r²SCAN+rVV10 gives Cs3Ag3Sb2 (R-3m, no. 166) a 5p-projected electron count per Sb site in the occupied bands of 4.4 and a band center ε_5p − E_VBM of occupied Sb states of -1.05 eV.
r²SCAN+rVV10 predicts that C13H10ClFO3S2 (P-1, no. 2) has a 3p-projected electron count per S site in the occupied bands of 3.8, a band center ε_3p − E_VBM of occupied S states of -3.31 eV, a 3p-projected electron count per Cl site in the occupied bands of 5.0, a band center ε_3p − E_VBM of occupied Cl states of -3.48 eV, a 2p-projected electron count per F site in the occupied bands of 5.2 and a band center ε_2p − E_VBM of occupied F states of -6.26 eV.
r²SCAN+U predicts that SrIn2CrF8 (P-1, no. 2) has a 2p-projected electron count per F site in the occupied bands of 5.6 and a band center ε_2p − E_VBM of occupied F states of -4.80 eV.
r²SCAN gives SrCu10In (Pmmm, no. 47) a 3d-projected electron count per Cu site in the occupied bands of 9.8, a band center ε_3d − EF of occupied Cu states of -3.08 eV, a 5s-projected electron count per In site in the occupied bands of 1.4, a band center ε_5s − EF of occupied In states of -5.55 eV, a 5p-projected electron count per In site in the occupied bands of 2.5 and a band center ε_5p − EF of occupied In states of -3.55 eV.
r²SCAN+rVV10 predicts that Cs3La2YTe6 (C2/m, no. 12) has a 5s-projected electron count per Te site in the occupied bands of 1.7, a band center ε_5s − E_VBM of occupied Te states of -9.82 eV, a 5p-projected electron count per Te site in the occupied bands of 4.8 and a band center ε_5p − E_VBM of occupied Te states of -1.29 eV.
r²SCAN predicts that CuGa2SeS3 (P1, no. 1) has a 3d-projected electron count per Cu site in the occupied bands of 9.5, a band center ε_3d − EF of occupied Cu states of -2.20 eV, a 4s-projected electron count per Ga site in the occupied bands of 1.0, a band center ε_4s − EF of occupied Ga states of -7.63 eV, a 4p-projected electron count per Ga site in the occupied bands of 1.7 and a 4p-projected electron count per Se site in the occupied bands of 4.4.
r²SCAN gives TiTaGeC (P-6m2, no. 187) a 4p-projected electron count per Ge site in the occupied bands of 2.8, a band center ε_4p − EF of occupied Ge states of -3.61 eV, a 2p-projected electron count per C site in the occupied bands of 3.3 and a band center ε_2p − EF of occupied C states of -4.53 eV.
r²SCAN gives bcc Au a 5d-projected electron count per Au site in the occupied bands of 9.8 and a band center ε_5d − EF of occupied Au states of -4.27 eV.
r²SCAN+U predicts that CrTiMoO6 (P42nm, no. 102) has a 3d-projected electron count per Cr site in the occupied bands of 4.0, a band center ε_3d − E_VBM of occupied Cr states of -2.40 eV, a 3d-projected electron count per Ti site in the occupied bands of 1.8, a band center ε_3d − E_VBM of occupied Ti states of -4.31 eV, a 4d-projected electron count per Mo site in the occupied bands of 3.5 and a band center ε_4d − E_VBM of occupied Mo states of -4.41 eV.
r²SCAN gives Ag4F3 (Amm2, no. 38) a 4d-projected electron count per Ag site in the occupied bands of 9.8, a band center ε_4d − EF of occupied Ag states of -3.09 eV, a 2p-projected electron count per F site in the occupied bands of 5.7 and a band center ε_2p − EF of occupied F states of -4.24 eV.
r²SCAN predicts that BaBe2(AsO4)2 (P-3m1, no. 164) has a 5p-projected electron count per Ba site in the occupied bands of 6.0, a band center ε_5p − E_VBM of occupied Ba states of -10.60 eV, a 4s-projected electron count per As site in the occupied bands of 0.5, a band center ε_4s − E_VBM of occupied As states of -8.57 eV, a 4p-projected electron count per As site in the occupied bands of 1.2 and a band center ε_4p − E_VBM of occupied As states of -4.76 eV.
r²SCAN predicts that SrGeSeO6 (P-31c, no. 163) has a 2p-projected electron count per O site in the occupied bands of 5.0 and a band center ε_2p − E_VBM of occupied O states of -2.11 eV.
r²SCAN+rVV10 gives C12H16AgClN4O6 (P-421c) a 4d-projected electron count per Ag site in the occupied bands of 9.8, a band center ε_4d − E_VBM of occupied Ag states of -0.95 eV, a 2p-projected electron count per C site in the occupied bands of 2.7, a band center ε_2p − E_VBM of occupied C states of -4.87 eV, a 2p-projected electron count per O site in the occupied bands of 4.7 and a band center ε_2p − E_VBM of occupied O states of -2.93 eV.
r²SCAN+U predicts that Cs2LiWF6 (Pmmn, no. 59) has a 5p-projected electron count per Cs site in the occupied bands of 5.9, a band center ε_5p − E_VBM of occupied Cs states of -7.62 eV, a 5d-projected electron count per W site in the occupied bands of 3.8, a band center ε_5d − E_VBM of occupied W states of -2.42 eV, a 2p-projected electron count per F site in the occupied bands of 5.7 and a band center ε_2p − E_VBM of occupied F states of -4.69 eV.
r²SCAN gives Hf2Mn4Ga3C3 (C2/c, no. 15) a 5d-projected electron count per Hf site in the occupied bands of 3.0, a 3d-projected electron count per Mn site in the occupied bands of 5.7, a band center ε_3d − EF of occupied Mn states of -2.69 eV, a 4s-projected electron count per Ga site in the occupied bands of 1.0, a band center ε_4s − EF of occupied Ga states of -7.42 eV and a 4p-projected electron count per Ga site in the occupied bands of 2.4.
r²SCAN predicts that LaCo5P2 (Immm, no. 71) has a 5d-projected electron count per La site in the occupied bands of 2.5, a band center ε_5d − EF of occupied La states of -2.94 eV, a 4f-projected electron count per La site in the occupied bands of 0.2, a band center ε_4f − EF of occupied La states of -1.81 eV, a 3d-projected electron count per Co site in the occupied bands of 7.9 and a band center ε_3d − EF of occupied Co states of -1.92 eV.
r²SCAN gives Ti5Zn2Sn (I4/mmm, no. 139) a 3d-projected electron count per Ti site in the occupied bands of 3.0, a band center ε_3d − EF of occupied Ti states of -1.38 eV, a 3d-projected electron count per Zn site in the occupied bands of 9.9, a band center ε_3d − EF of occupied Zn states of -7.27 eV, a 5s-projected electron count per Sn site in the occupied bands of 1.4 and a band center ε_5s − EF of occupied Sn states of -8.35 eV.
r²SCAN gives La8Ir4In (C2/m, no. 12) a 5s-projected electron count per In site in the occupied bands of 1.4, a band center ε_5s − EF of occupied In states of -5.11 eV, a 5p-projected electron count per In site in the occupied bands of 2.2 and a band center ε_5p − EF of occupied In states of -1.04 eV.
r²SCAN+U gives MnWO4 (P21/c, no. 14) a 3d-projected electron count per Mn site in the occupied bands of 5.1, a band center ε_3d − E_VBM of occupied Mn states of -2.48 eV, a 5d-projected electron count per W site in the occupied bands of 3.0, a band center ε_5d − E_VBM of occupied W states of -5.72 eV, a 2p-projected electron count per O site in the occupied bands of 5.0 and a band center ε_2p − E_VBM of occupied O states of -4.09 eV.
r²SCAN+rVV10 predicts that Mg4Se3S (R3m, no. 160) has a 4p-projected electron count per Se site in the occupied bands of 5.4, a band center ε_4p − E_VBM of occupied Se states of -1.36 eV, a 3p-projected electron count per S site in the occupied bands of 5.4 and a band center ε_3p − E_VBM of occupied S states of -1.80 eV.
r²SCAN predicts that MgPd4Ag3 (I4/mmm, no. 139) has a 4d-projected electron count per Pd site in the occupied bands of 9.6, a band center ε_4d − EF of occupied Pd states of -2.11 eV, a 4d-projected electron count per Ag site in the occupied bands of 9.8 and a band center ε_4d − EF of occupied Ag states of -4.36 eV.
r²SCAN predicts that Zr3RhZn2 (P4/mmm, no. 123) has a 4d-projected electron count per Zr site in the occupied bands of 3.3, a band center ε_4d − EF of occupied Zr states of -2.19 eV, a 4d-projected electron count per Rh site in the occupied bands of 8.3, a band center ε_4d − EF of occupied Rh states of -3.20 eV, a 3d-projected electron count per Zn site in the occupied bands of 9.9 and a band center ε_3d − EF of occupied Zn states of -7.45 eV.
r²SCAN gives Hf2Ni4AlSi3 (P-4m2) a 5d-projected electron count per Hf site in the occupied bands of 3.1, a band center ε_5d − EF of occupied Hf states of -2.76 eV, a 3d-projected electron count per Ni site in the occupied bands of 8.9, a band center ε_3d − EF of occupied Ni states of -2.55 eV, a 3p-projected electron count per Al site in the occupied bands of 2.4 and a band center ε_3p − EF of occupied Al states of -4.34 eV.
r²SCAN predicts that PbCuScS3 (Cmcm, no. 63) has a 6s-projected electron count per Pb site in the occupied bands of 2.0, a band center ε_6s − E_VBM of occupied Pb states of -7.59 eV, a 6p-projected electron count per Pb site in the occupied bands of 1.4, a 3d-projected electron count per Cu site in the occupied bands of 9.7, a band center ε_3d − E_VBM of occupied Cu states of -2.15 eV and a 3d-projected electron count per Sc site in the occupied bands of 1.7.
r²SCAN gives Zr3Co2Ga3 (Cmcm) a 4d-projected electron count per Zr site in the occupied bands of 3.0, a band center ε_4d − EF of occupied Zr states of -1.95 eV, a 3d-projected electron count per Co site in the occupied bands of 7.8, a band center ε_3d − EF of occupied Co states of -1.90 eV, a 4s-projected electron count per Ga site in the occupied bands of 1.2 and a band center ε_4s − EF of occupied Ga states of -6.75 eV.
r²SCAN+rVV10 gives CaY2Te3 (Immm, no. 71) a 4d-projected electron count per Y site in the occupied bands of 2.3, a 5s-projected electron count per Te site in the occupied bands of 1.7, a band center ε_5s − EF of occupied Te states of -12.82 eV, a 5p-projected electron count per Te site in the occupied bands of 4.8 and a band center ε_5p − EF of occupied Te states of -4.46 eV.
r²SCAN gives Ti5InAl4 (P4/mmm) a 3p-projected electron count per Al site in the occupied bands of 2.4 and a band center ε_3p − EF of occupied Al states of -2.96 eV.
r²SCAN predicts that Ca2MgSn8 (P4/mmm) has a 5s-projected electron count per Sn site in the occupied bands of 1.7, a band center ε_5s − EF of occupied Sn states of -6.87 eV, a 5p-projected electron count per Sn site in the occupied bands of 2.8 and a band center ε_5p − EF of occupied Sn states of -2.77 eV.
r²SCAN gives Ca3Pd3Zn2 (Cmcm, no. 63) a 4d-projected electron count per Pd site in the occupied bands of 9.7, a band center ε_4d − EF of occupied Pd states of -2.96 eV, a 3d-projected electron count per Zn site in the occupied bands of 10 and a band center ε_3d − EF of occupied Zn states of -7.31 eV.
r²SCAN predicts that Cu2MnS3 (C2/m) has a 3d-projected electron count per Cu site in the occupied bands of 9.6, a band center ε_3d − EF of occupied Cu states of -2.72 eV, a 3d-projected electron count per Mn site in the occupied bands of 5.3, a band center ε_3d − EF of occupied Mn states of -3.36 eV, a 3p-projected electron count per S site in the occupied bands of 4.8 and a band center ε_3p − EF of occupied S states of -3.73 eV.
r²SCAN+rVV10 predicts that Rb2CaYbBi2 (P-4m2, no. 115) has a 4p-projected electron count per Rb site in the occupied bands of 6.0, a band center ε_4p − E_VBM of occupied Rb states of -13.16 eV, a 5d-projected electron count per Yb site in the occupied bands of 1.5, a 4f-projected electron count per Yb site in the occupied bands of 13.9, a band center ε_4f − E_VBM of occupied Yb states of -0.03 eV and a 6s-projected electron count per Bi site in the occupied bands of 1.7.
r²SCAN predicts that Y3Ir7Si4 (C2/m, no. 12) has a 4d-projected electron count per Y site in the occupied bands of 2.2, a band center ε_4d − EF of occupied Y states of -3.16 eV, a 5d-projected electron count per Ir site in the occupied bands of 8.1, a band center ε_5d − EF of occupied Ir states of -3.09 eV, a 3p-projected electron count per Si site in the occupied bands of 2.8 and a band center ε_3p − EF of occupied Si states of -4.35 eV.